Computed values

TbNaSe2 [R-3m], electrons in the conduction band
functional: hybrid DFT (HSE06)
peak relaxation-time-normalized power factor at 300 K: 12 ×10¹⁰ W/(m K² s)
peak relaxation-time-normalized power factor at 600 K: 33 ×10¹⁰ W/(m K² s)
peak relaxation-time-normalized power factor at 900 K: 59 ×10¹⁰ W/(m K² s)

Zn4B6O12Te [I-43m], holes
functional: r2SCAN + spin-orbit coupling
peak relaxation-time-normalized power factor at 300 K: 18 ×10¹⁰ W/(m K² s)
peak relaxation-time-normalized power factor at 600 K: 18 ×10¹⁰ W/(m K² s)
peak relaxation-time-normalized power factor at 900 K: 15 ×10¹⁰ W/(m K² s)